Calculated properties

crystal  symmetry  case  method  remark  result
4H-silicon carbide  -  Si self-interstitial (Siᵢ), net spin 1 μB at charge +1 and 0 μB at charge 0  r²SCAN  a lower state was found; one charge is never the lowest (negative U); such values missed their lab check  emission linewidth at 0 K for electron capture by the +1 charge state 0.38 eV; emission linewidth at 0 K for hole capture by the 0 charge state 0.38 eV
CH₃CCH adsorbed on δ-Ni₂Si(100) (b < a < c setting) with Ni termination  -  -  optB88-vdW//rev-vdW-DF2  the same calculation in rev-vdW-DF2 missed its lab check  adsorption energy E_ads (negative = bound) -1.88 eV; formation energy w.r.t. CH₄(g) + H₂(g) 2.89 eV
CdTe (cadmium telluride)  F-43m  1/6[11-2](111) slip, in the glide set, under 2% tensile biaxial strain in the plane  r²SCAN  not checked against measurements  unstable stacking fault energy γ_usf with relaxation only normal to the slip plane 460 mJ/m²; u_max/u_slip on the γ-line, with relaxation only perpendicular to the slip plane 0.5; peak restoring shear stress from the GSFE curve, normal-only relaxation 5.63 GPa; generalized stacking fault energy (GSFE) at the end of the slip path, relaxed only normal to the fault plane 12.6 mJ/m²
ordered Hf₀.₅Zr₀.₅O₂  Pc  vacancy–C complex (Va(O)–C(O)), polar orthorhombic phase, Hf and Zr in alternate (001) planes, charge -2, on the O site with 2 Hf at 2.13 to 2.25 Å and 2 Zr at 2.13 to 2.26 Å and the O site with 2 Hf at 2.12 to 2.24 Å and 2 Zr at 2.15 to 2.26 Å  r²SCAN  -  QTAIM charge of a single O atom 3.9 Å away from the defect centre -1.35 e; QTAIM charge of a single Zr atom 4.4 Å away from the defect centre 2.65 e
a-In-Zn-O (In:Zn = 5:1) containing an H_i defect  -  174-atom sample no. 4  HSE06 (relaxed in HSE06) + transition-state theory with r2SCAN prefactors  a learned potential made the glass; the activation energy is too high, to judge by measurements  Ea of defect diffusion in charge state +1, 100–400 °C 1.33 eV; log10 of the frequency factor D0 for diffusion in cm²/s, charge +1, 100–400 °C -1.7
ionizing collision of an electron with a free RuCl₃(NH₂) molecule producing RuCl₂(NH₂) + Cl⁺ + 2e  -  -  PBE0-D3(BJ)//ωB97X-D3(BJ)  not checked against measurements  reaction threshold energy from thermochemistry at 0 K 15.63 eV
Ce-doped polar orthorhombic Hf₀.₅Zr₀.₅O₂ (Pca2₁) with Ce on 6.25% of cation sites  -  clamped to the polar phase's (111) plane at 0% biaxial strain, in its own lowest orientation, one quasi-random Hf15Zr15Ce2O64 cell  r2SCAN+rVV10  -  mean qB(Ce) 2.41 e; mean qB(Hf) 2.73 e; mean qB(Zr) 2.69 e; mean qB(O) -1.35 e
CH₃O_ads → CH₃_ads + O_ads on silicon-terminated Mo₃Si(110)  -  -  harmonic transition-state theory on r2SCAN+rVV10//rev-vdW-DF2  the same calculation in rev-vdW-DF2 missed its lab check on barriers  base-10 logarithm of the forward reaction rate constant in s⁻¹ at 200 °C -4.6; base-10 logarithm of the forward reaction rate constant in s⁻¹ at 300 °C -1.4; base-10 logarithm of the forward reaction rate constant in s⁻¹ at 400 °C 0.8; lg(k_rev/s⁻¹) at 300 °C, site-normalised, unit coverages -8.1
Si₂N₂O (disilicon dinitride oxide)  Cmc2₁  Al replacing Si (Al(Si)), charge 0, spin 1/2, about C1 symmetry, nucleus: N with 3 Si at 1.71 to 1.73 Å, 2.77 Å from the atom with the most spin  r2SCAN on HSE06 geometries  in a test radical the isotropic part was over 25% off the all-electron value  ¹⁴N isotropic hyperfine coupling constant 2.03 MHz; ¹⁴N dipolar HFCC A_dip (A∥ = A_iso + 2A_dip) 2.73 MHz
SiH₂Br(a) → SiHBr(a) + H(a) on the Mo(321) facet  -  -  RPBE//rev-vdW-DF2  the saddle has no imaginary mode on a rigid slab  barrier height from the adsorbed reactant to the transition state 0.00 eV
hydrogenated amorphous silicon carbonitride (SiCN:H) with 39% H (modelled as Si36N22C28H54)  -  reaction Si-N + H2S → Si-SH + H-N of one molecule with one Si-N bond, at one 1.71 Å bond picked for a low transition state, with the attacked Si bonded to 4 N, and the leaving N to 1 H and 2 Si at angles of 112° and 127° to the bond, in the product  r2SCAN+rVV10  the glass is a bond-switching model; the attacked bond doesn't fully break; the product is barely a minimum  Bader charge on Si at the site of attack 2.98 e; QTAIM charge of the leaving N atom -1.72 e; Bader effective charge of the S atom originating from the molecule -0.56 e; net Bader charge on the transferring H 0.45 e
isolated neutral Ga–Rb atom pair  -  lowest electronic state found, relative to the separate atoms  scalar-relativistic PBE0  not checked against measurements  pair potential V(r) at r = 2 Å 3.681 eV; pair potential V(r) at r = 2.2 Å 1.756 eV; pair potential V(r) at r = 2.4 Å 0.706 eV; pair potential V(r) at r = 2.6 Å 0.159 eV; pair potential V(r) at r = 2.8 Å -0.117 eV
amorphous In2O3  -  O atom (bonded to 4 In; 3.85 Å from the defect) at an O vacancy holding one H (charge +1; as H on metal; the missing O was bonded to 3 In; nearest metals In at 2.3 Å, In at 2.7 Å, In at 2.8 Å, In at 2.8 Å and In at 3.6 Å)  r²SCAN  not checked against measurements; a learned potential made the glass; without the cell's charged background, about 0.2 eV higher per unit of positive charge; with the core hole its sign may differ  initial-state ΔBE(O 1s) vs. the O mean in the defect-free film 0.68 eV; initial-state oxygen 1s core-electron binding energy minus that of the same atom without the defect 0.15 eV
cyclo[CH₂CH₂CH₂CH₂CH₂CH₂CH₂CH₂] adsorbate on Al-terminated CuAl₂(001) in the θ phase  -  -  detailed balance with unit sticking on optB88-vdW//rev-vdW-DF2  the same calculation in rev-vdW-DF2 missed its lab check on binding energies  lg(k_des/s⁻¹) at T = 200 °C 9.8; lg(k_des/s⁻¹) at T = 300 °C 10.8; lg(k_des/s⁻¹) at T = 400 °C 11.6
atomic Cl adsorbed on hydroxylated monoclinic ZrO₂(-111), with 4.5 bridging OH per nm²  -  coverage 0.75 per nm²  RPBE-D3//r2SCAN+rVV10  not checked against measurements  adsorption energy (negative if bound) -1.29 eV; E(adsorbate/surface) − E(surface) − ½E(Cl₂) 0.01 eV
adsorbed atomic H on substrate-free monolayer WS₂  -  coverage 0.72 per nm²  r2SCAN+rVV10  -  energy cost of deforming the surface to its adsorbed geometry 0.31 eV; interaction term of the adsorption energy, with adsorbate and surface in their deformed geometries -0.77 eV; E_ads,nl (nonlocal dispersion part of the adsorption energy) -0.03 eV; ΔZPVE upon adsorption 0.20 eV; highest harmonic wavenumber of the adsorbate 1898 cm⁻¹